Computed values

Formula; Symmetry; Method; Theoretical band gap E_g [eV]
Zr3Sc4N8; #166; r2SCAN; 0.00
AlMg6Li9O12; #10; HSE06; 6.56
TaBa2As3; #62; HSE06; 0.89
CuAl31As31I; R3m; r²SCANh; 1.59